DFT results

We ran r2SCAN on RbTlAl2O4 (space group R3) and found that its G is 46 GPa and its Young modulus is 117 GPa.
We ran r2SCAN+rVV10 on CoBiSb2 (space group Immm) and found that its E_form is -0.04 eV atom⁻¹.
When the beta1-Ni3Si(221) surface (treated as non-magnetic) is calculated with r2SCAN, the work function is 4.72 eV.
We ran r2SCAN+D4 on PtTe (space group R-3m) and found that its spin polarization of the current (negative for minority spin) is 0.00 %, its rms Fermi velocity is 8.64 10⁵ m/s, its a-axis plasma energy ħω_p is 6.66 eV, its plasma frequency for light polarized along b is 6.66 eV, its unscreened plasma frequency along c is 4.93 eV and its minimum plasma frequency over all directions is 4.93 eV.
When Sn4GeSbI (space group F222) is calculated with r2SCAN, the total magnetic moment per atom is 0.00 μ_B/atom.
We ran r2SCAN on the LuTiTaO6(131) surface (space group P21/c) and found that its specific surface energy is 1.33 J/m².
When CuAlO2 (space group P63/mmc) is calculated with HSE06, the lattice contribution to the thermal conductivity at 300 K, maximum over all directions (Boltzmann transport, HSE06) is 76.56 W/mK.
When Mn4FeAl5Si5 (space group I4mm) is calculated with r2SCAN, the E_form is -0.28 eV atom⁻¹.
We ran r2SCAN on Pd16Se7 (space group I-43m) and found that its bulk modulus B_0 is 127 GPa.
When the MgAl2SiP4(210) surface (space group Pmn21) is calculated with r2SCAN+rVV10, the specific surface energy is 0.98 J/m².
When Zr2CBr2 (space group P-3m1) is calculated with r2SCAN+D4, the V/N is 20.3 Å³/atom.
When Ba5Bi6O18 (space group C2/c) is calculated with r2SCAN, the bulk modulus B_0 is 117 GPa.
We ran r2SCAN+rVV10 on NaSc2HfO2N2 (space group R-3m) and found that its width of the transparency window above the lowest plasmon is 1.04 eV, its energy width of the hyperbolic regime is 1.18 eV, its CIELAB chroma is 44, its color coordinate L* is 70, its a* is -8 and its b* is 43.
When the K2TiTeO6(311) surface (space group Fm-3m) is calculated with r2SCAN, the specific surface energy is 0.86 J/m².
When Mn2GaAlSi2 (space group P4mm) is calculated with HSEsol, the static k value is 41.8.
We ran r2SCAN on Ta3Ga (space group Pm-3n) and found that its E_form is -0.12 eV atom⁻¹.
When Ta4ZnGaC (space group F-43m) is calculated with r2SCAN, the V/N is 14.8 Å³/atom.
We ran r2SCAN on Sc5Co2 (space group C2/c) and found that its electrical resistivity at 300 K is 357.8 μΩ·cm.
We ran HSEsol on Sr3AgHBrF3 (space group Imm2) and found that its V/N is 20.3 Å³/atom.
We ran r2SCAN on Cu5CdSn2Te4Se4 (space group P-42m) and found that its bulk modulus B_0 is 57 GPa.
When GaBi (space group P4/nmm) is calculated with r2SCAN+rVV10, the ratio of the second-largest to the largest principal plasma energy is 1, the fraction of incident solar radiation absorbed by a flat surface is 43 %, the visible light transmittance of a film 10 nm thick is 14 %, the localised surface plasmon Q factor (−ε_1/ε_2) for 633 nm light is 0.00, the reflectance R at λ = 633 nm is 52 % and the ΔR between polarizations at 633 nm is 1 points.
We ran r2SCAN+rVV10 on the Se2O5(100) surface (space group P21/c) and found that its specific surface energy is 0.13 J/m².
When CuZn4O5 (space group I-4) is calculated with r2SCAN+U+rVV10 (remark: the magnetic order is undecided), the total magnetic moment per atom is 0.10 μ_B/atom.
We ran HSE06 on Si5C6 (space group R-3c) and found that its E_form is 0.18 eV atom⁻¹.